DFT results

With r2SCAN+rVV10, we obtain for a freestanding (111)-oriented monoclinic Hf0.5Zr0.5O2 (P21/c) thin film with a thickness of 5 cation layers (3 H2O adsorbed on each side of the slab per 49 Å² cell, alternating Hf and Zr cation planes) (remark: not checked against measurements; sensitive to the arrangement of H) a ⟨d(OH–cation)⟩ for OH shared by 2 cations (lower-vacuum-level surface) of 2.14 Å, an average Bader charge of OH bonded to 2 cations on the surface with the lower vacuum level of -0.68 e, an average bond length of H2O bonded to 1 cation on the surface with the lower vacuum level of 2.31 Å and an average net Bader charge of H2O with 1 cation neighbor at the lower-vacuum-level surface of 0.02 e. Calculations on Zr-doped ZnO (P63mc, 6.25% of Zn sites substituted, 2.6×10²¹ cm⁻³) (neutral dopants in a periodic supercell, undoped r2SCAN lattice parameters, without SOC) with LAK on r2SCAN geometries (remark: not checked against measurements) yield a Fermi velocity relative to that of the undoped band, corrected for supercell zone folding of 0.94, a retained spectral weight (unfolded band, Fermi surface) of 85 %, a zirconium admixture in the band at the Fermi energy of 6.2 % and a contribution of the replaced host atom to the band at the Fermi surface before doping of 2.6 %. With transition-state theory on r2SCAN+rVV10, we obtain for the reaction Ta(NtBu)(NMe2)3 → Ta(NMe2)3* + NtBu* (Ta(NtBu)(NMe2)3 = (tert-butylimido)tris(dimethylamido)tantalum) on bare W(110) (1.13 nm² cell, gas at 10 Pa) (remark: this method missed its lab check on sticking probabilities; crowded by its periodic images; with estimated vibrations) a log10 of the site-normalized net reaction rate in s⁻¹ at 150 °C, with competing channels neglected of 3.6, a log10 of the site-normalized net reaction rate in s⁻¹ at 250 °C, with competing channels neglected of 4.1, a log10 of the site-normalized net reaction rate in s⁻¹ at 350 °C, with competing channels neglected of 4.0 and a log10 of the site-normalized net reaction rate in s⁻¹ at 450 °C, with competing channels neglected of 4.0. With PBE0-D3(BJ), we obtain for gaseous Mo(OiPr)6 a total dipole moment of 0.74 D, an E_HOMO of -7.25 eV, a calculated energy difference between the LUMO and the HOMO of 4.97 eV, a zero-point vibrational energy of 1549.1 kJ/mol, a S°_298 of 875 J/(mol K) and a strongest IR band position (harmonic) of 608 cm^-1. Calculations on an O atom (bonded to 1 In and 3 Zn; 2.83 Å from the defect) at an O vacancy holding one H (charge +1; as H on metal; the missing O was bonded to 2 In and 2 Zn; nearest metals Zn at 2.0 Å, Zn at 2.1 Å, In at 2.1 Å, In at 2.4 Å and Zn at 3.4 Å) in amorphous InZnO_x (In/Zn = 1/2) with HSE06 on r2SCAN geometries (remark: such values missed their lab check; a learned potential made the glass) yield a ¹⁷O QCC (C_Q) of -4.42 MHz. With scalar-relativistic LDA, we obtain for a pair of neutral Be and Hf atoms in vacuum (lowest state found, impact parameter b = 0, vs. E_cm) (remark: not checked against measurements) an apsis of the collision at 300 eV of 0.572 Å, an apsis of the collision at 1000 eV of 0.3825 Å and an apsis of the collision at 3000 eV of 0.2451 Å. With r²SCAN, we obtain for epsilon-tantalum nitride [No. 189] (DFT-r2SCAN optimised crystal structure) a product of bulk resistivity and electron mean free path for current along a, with constant mean free path of 34.7 ×10⁻¹⁶ Ω m², a c-axis ρ₀λ figure of merit in the constant-mean-free-path approximation of 39.4 ×10⁻¹⁶ Ω m² and a resistivity scaling figure of merit ρλ (constant-λ approximation, from orientation-averaged σ) of 36.2 ×10⁻¹⁶ Ω m². With r2SCAN+rVV10, we obtain for Sn-doped t-HfO2 (P42/nmc) with 6.25% cation substitution and 1.56% of O sites vacant, the vacancies left uncompensated (0 GPa, Hf30Sn2O63 quasirandom supercell, single configuration) (remark: this method missed its lab check; the tetragonal cell is distorted, and is tetragonal only on average) a tr(ε^S)/3 (static, relative) of 35.9, a lowest principal clamped static permittivity ε^S of 18.9, a median principal value of the static relative permittivity tensor, constant strain of 42.0 and a highest principal static relative permittivity at constant strain of 46.8. With r2SCAN with HSE06 band edges, we obtain for W-site Sb in WO3 (tungsten(VI) oxide) [No. 14] (using elemental reference phases for the atomic chemical potentials) (remark: not checked against measurements) a formation energy with the Fermi level at midgap of 5.19 eV and a most stable charge state with the Fermi level at midgap of -1 e. With TASK on r2SCAN geometries, we obtain for ZnO (P63mc) with Al on 2.78% of the Zn sites (1.2×10²¹ cm⁻³) (periodic array of neutral dopants, at the undoped r2SCAN lattice, no spin-orbit coupling) (remark: not checked against measurements) a Fermi level position with respect to the conduction band edge (E_F − E_c) of 1.132 eV. With r2SCAN+rVV10, we obtain for the reaction Mo(CO)6 → MoC6O6(NH2)* (in which the surface's Si-N bond parts, with what it took from the surface in brackets) at a full inhibitor layer of butanoic acid (bound by nPrCOOH + NH2* → C4H7O2* + NH3; 4.3 per nm²), less one molecule per cell, on non-crystalline Si3N4 with 4.3 surface NH2 and 4.3 surface NH per square nanometer (1.16 nm² periodic slab model) (remark: one patch of a glass that a learned potential made; the slab has a lower form) a reacting O···Si separation at the transition state of 2.16 Å, a reacting C···N separation at the transition state of 1.48 Å and a reacting Si···N separation at the transition state of 1.96 Å. With r²SCAN, we obtain for wurtzite Al0.75Sc0.25N with 4.17% Lu on the cation sublattice (0 GPa, Al34Sc12Lu2N48 quasirandom supercell, single configuration) (remark: the same calculation in r2SCAN+rVV10 missed its lab check) a high-frequency relative permittivity ε_∞ perpendicular to c of 4.88 and an ε_∞,∥ of 5.07. Calculations on one impact of a neutral 15 eV Ar atom on fluorinated monoclinic HfO2(-111) at a coverage of 18.3 F nm⁻² (projectile launched perpendicular to the surface, aimed to miss fluorine at height 1.0 Å by 1.14 Å and hafnium at depth 0.5 Å by 1.30 Å, 0 K substrate, negative depths lie above the highest host atom) with r2SCAN molecular dynamics (remark: one trajectory, not a mean) yield a distance between the projectile and the closest atom at time 1.3 fs of 3.27 Å, a distance between the projectile and the closest atom at time 8.9 fs of 2.67 Å, a distance between the projectile and the closest atom at time 16.7 fs of 2.13 Å, a distance between the projectile and the closest atom at time 25.1 fs of 1.84 Å, a distance between the projectile and the closest atom at time 35.6 fs of 2.18 Å and a distance between the projectile and the closest atom at time 52.1 fs of 2.18 Å. With ωB97M-V//ωB97X-D3(BJ), we obtain for the gas-phase dissociation SiMe2(tBu)⁺ → SiMe(tBu) + CH3⁺ (remark: not checked against measurements) a D(0 K) of 6.46 eV. With LDA, we obtain for (Zn, Hf)-codoped w-Al0.67Sc0.33N with Zn on 2.08% and Hf on 2.08% of cation sites (0 GPa, Al30Sc16HfZnN48 quasirandom supercell, single configuration) (remark: the same calculation in HSE06 missed its lab check) a calculated band gap (counting any defect levels) of 2.98 eV. With HSE06 on r2SCAN geometries, we obtain for an Sb-atom interstitial in amorphous SiCN:H film material with hydrogen concentration of 39 at.% (charge q = +2, E_F − E_VBM = E_g/2, mean of the per-cell minimum-energy sites) (remark: not checked against measurements; the glass is a bond-switching model) a formation energy with μ_Sb set to the energy of an isolated Sb atom of 1.80 eV. Calculations on cyclo[C(CH2CH3)CH2CH2CH2CH]* on Ru(0001) with optB88-vdW//rev-vdW-DF2 (remark: the same calculation in rev-vdW-DF2 missed its lab check on binding energies) yield a harmonic Gibbs free energy of adsorption at 10 Pa and 200 °C of -0.18 eV, a harmonic Gibbs free energy of adsorption at 10 Pa and 300 °C of 0.10 eV and a harmonic Gibbs free energy of adsorption at 10 Pa and 400 °C of 0.39 eV. Calculations on the gas-phase reaction Sb(OEt)3 → Sb(OEt)2 + OEt with a collision-limit estimate on CCSD(T)//PBE0-D3(BJ) (remark: not checked against measurements) yield a log10(k∞,max/s⁻¹) at 200 °C of -16.3, a log10(k∞,max/s⁻¹) at 300 °C of -10.0 and a log10(k∞,max/s⁻¹) at 400 °C of -5.6. With ωB97M-V//ωB97X-D3(BJ), we obtain for gaseous (CH3)2CHNC(CH3)NC(CH3)2 (remark: not checked against measurements; the ion is at best metastable) an adiabatic electron affinity (EA_a) of -0.33 eV. Calculations on the reaction 2 NH2* → NH3* + NH* on Mo/N-terminated β-Mo2N(001) with harmonic transition-state theory on rev-vdW-DF2 (remark: this method missed its lab check on barriers; the barrier may be too low, as DFT didn't follow the whole path) yield a log10(k_f/s⁻¹) at 200 °C, per site at unit coverages of 6.8, a log10(k_f/s⁻¹) at 300 °C, per site at unit coverages of 7.9 and a log10(k_f/s⁻¹) at 400 °C, per site at unit coverages of 8.6. Calculations on the bond-breaking step that turns adsorbed Ti(CH3)2 into adsorbed Ti(CH2)(CH3) plus hydrogen adatom on N/Ti-terminated TiN(100) with harmonic transition-state theory on r2SCAN+rVV10//rev-vdW-DF2 (remark: the same calculation in rev-vdW-DF2 missed its lab check on barriers; the barrier may be too low, as DFT didn't follow the whole path) yield a 200 °C forward rate constant, log10(k/s⁻¹) of 4.8, a 300 °C forward rate constant, log10(k/s⁻¹) of 6.3 and a 400 °C forward rate constant, log10(k/s⁻¹) of 7.4. With r2SCAN on r2SCAN+rVV10 geometries, we obtain for an unsupported w-ZnO(10-10) film (P6_3mc, 6 cation layers) (ε_∥ = -2% (biaxial), no surface passivation) (remark: not checked against measurements) a surface formation energy (mean of both faces, relative to the equally strained crystal) of 1.22 J/m^2, an energy relative to the bulk wurtzite (P63mc) phase without strain of 219.2 meV per cation, an energy of the equally strained crystal that it was cut from relative to the bulk wurtzite (P63mc) phase without strain of 13.9 meV per cation and a magnitude of the vacuum-level offset between the two faces of 0.02 eV. With ωB97X-D3(BJ), we obtain for gaseous NbH4⁺ (triplet, rearranged, cation of: niobium tetrahydride) a ZPE of 0.790 eV, a smallest harmonic wavenumber of 565 cm^-1 and a highest normal-mode frequency (harmonic) of 2579 cm^-1. Calculations on an O atom (bonded to 2 Si at 1.61 to 1.64 Å with an angle of 149°; 2.0 Å from the defect's centre; 0.3 Å into the amorphous SiO2 from the interface) at a regular Si-Si bond with added 2 H (charge 0; 1.3 Å into the Si from the interface) in a stack of N-incorporated SiO2 on Si(001) with r2SCAN ΔSCF on HSE06 geometries (remark: atoms' shifts narrowly missed their lab check; one small model of the interface) yield an O 1s core-electron binding energy shift (ΔCEBE), zeroed at the interior average of the amorphous SiO2 film without the defect of -0.62 eV.